DFT results

silver monofluoride (I4/mmm, no. 139) by DFT-r2SCAN => mean density of states in a window of roughly ±0.2 eV centred on EF 0.230 states/eV per atom, average Fermi velocity 2.016 10⁵ m/s
Pd2NiSn (P4/mmm, no. 123) by DFT-PBEsol => C13 142.6 GPa, C33 258.8 GPa, C44 84.58 GPa, Drude plasma energy ħω_p averaged over directions 1.534 eV, in-plane Drude plasma frequency 1.461 eV, Drude plasma energy ħω_p along the c axis 1.669 eV
TaVIr6Al4 (I4/mmm), +2.4% uniaxial strain along [001] by DFT-r2SCAN => theoretical band-gap energy 0.0 eV
PbSnZn2Te4 (I-4) by BEEF-vdW => me* 0.49 mₑ